Simulation summary

Sb atom inserted into amorphous Ta4N5, largest interstitial voids as initial sites, relaxed, arithmetic mean over sites by RPBE on r²SCAN geometries (remark: the same calculation in r2SCAN missed its lab check; a learned potential made the glass; single hops understate the barrier to diffusion) => barrier of the easiest single hop 2.54 eV
single Ge interstitial in H-free a-SiOC containing 9% C, ε_F = E_g/2, referenced to the VBM by PBEsol on r²SCAN geometries (remark: not checked against measurements; the glass is a bond-switching model; no lower charge was tried) => most stable charge state 0.00 e
S-doped InSb (F-43m, 4.5×10²⁰ cm⁻³, 3.12% of Sb sites substituted), ordered doping with neutral centers, lattice parameters constrained to undoped r2SCAN+rVV10 values, excluding spin-orbit coupling by TASK on r²SCAN geometries (remark: the same calculation in HSE06 missed its lab check) => rise of the absorption edge (undoped host with as many electrons in rigid bands) 1.089 eV, optical effective mass (undoped host with as many electrons in rigid bands) 0.192 m_e, unscreened plasma energy (undoped host with as many electrons in rigid bands) 1.80 eV
F at the symmetric (11-24)[1-100] tilt GB in Ru (hcp), substitutional solute on the Ru site, 1.55 atoms nm⁻² by r²SCAN + Landauer transport (remark: this method missed its lab check on pure metals' clean boundaries; may not be converged) => specific resistance added to the clean boundary's 0.034 fΩ m², specific resistance 0.776 fΩ m², mean electron reflection probability 57.8 %, Landauer conductance per area 0.7445 ×10¹⁵ S/m²
tetragonal (P4mm) PbZr0.5Ti0.5O3(001) sandwiched between short-circuited Ni(001) electrodes, 17 cation planes, PbO-terminated, ordered alloy, fcc Ni strained to the film, single domain by r²SCAN+rVV10 (remark: not checked against measurements; an interface reacted) => out-of-plane zero-field polarization of the structure in the film's middle 84.9 μC/cm², electric displacement field in the film's middle 84.8 μC/cm², out-of-plane strain in the film's middle (relative to the bulk at the same in-plane lattice) 0.2 %
freestanding (001)-oriented ZrO2 thin film 6 cation layers thick, cut from the ferroelectric orthorhombic Pca2_1 phase, polar axis along c, 1×2 supercell (53 Å²) with 2 OH⁻ adsorbed on the positive surface and 2 H⁺ on the negative surface, 2 Y substituting for Zr and 1 oxygen vacancy, dopants in the outermost cation layer of the positive polar surface by PBEsol on r²SCAN+rVV10 geometries (remark: the same calculation in r2SCAN+rVV10 missed its lab check; includes a lasting rearrangement of the host; the doped film is only metastable with the dopants in the middle; includes a rearrangement of a face with the dopants in the middle) => segregation energy from the film's middle (negative if favorable) -0.079 eV per Y
wurtzite aluminium nitride [P63mc, hexagonal], Ca–Mg defect pair (CaAl–MgAl), charge +1, spin 3/2, about Cs symmetry, nucleus: Al with 4 N at 1.85 to 1.95 Å, 4.08 Å from the atom with the most spin, mean of 2 alike by PBEsol on HSE06 geometries (remark: a state with opposed spins is lower; the ground state is unsure; the isotropic part lacks core polarization) => isotropic ²⁷Al hyperfine coupling a -5.34 MHz, axial ²⁷Al hyperfine coupling b (A∥ = a + 2b) 0.20 MHz
amorphous In-Ga oxide (In:Ga = 1:2), Ga atom (bonded to 4 O; 3.55 Å from the defect) at interstitial H (charge +1; as a hydroxyl; nearest metals Ga at 2.4 Å, Ga at 2.4 Å, Ga at 3.0 Å, Ga at 3.1 Å and In at 3.4 Å) by HSE06 on r²SCAN geometries (remark: such values missed their lab check; a learned potential made the glass) => quadrupole coupling C_Q of ⁷¹Ga -15.5 MHz
the second transition state in the aqueous oxidation of the Si-H bond of Si(SiH3)(CH3)(OH)-H (a cluster model of silicon with carbon) by peracetic acid, 3 further explicit waters, etchant at 1 mol/L, multistep oxidation; at this point: 2 H transfers by B3LYP-D4/C-PCM => Si-H distance (bond to the leaving group) 1.492 Å, magnitude of the imaginary frequency 430 cm-1
zero-bias MIM junction of FE ZrO2(001) (Pca2_1) with W(110) on both sides, 8 cation planes thick, bcc W strained to fit the film, abrupt single-domain model, polarization counted from cubic fluorite, with 1/2 O removed and 1/2 N added for each outermost cation at its top interface, at the top electrode by PBEsol on r²SCAN+rVV10 geometries (remark: the same calculation in r2SCAN+rVV10 missed its lab check; includes any change in the interface's bonding) => change in the electron barrier on polarization switching (pointing away from the electrode minus toward it) 0.10 eV
W [Im-3m], randomly placed Cl atoms on W sites, 12.0 per 100 lattice sites by r²SCAN on PBEsol geometries (remark: the lattice partly rebuilt itself on relaxing) => rough share of the projected density of states at the Fermi level (on W) 97 %, rough share of the projected density of states at the Fermi level (on Cl) 3 %
MoP [P-6m2], Ge on P's site, rich limits set by the pure elements or spontaneous vacancies, ignoring other compounds by DFT-r2SCAN (remark: not checked against measurements) => solution energy (Mo-rich, Ge from bulk Ge) -0.07 eV, solution energy (P-rich, Ge from bulk Ge) 1.34 eV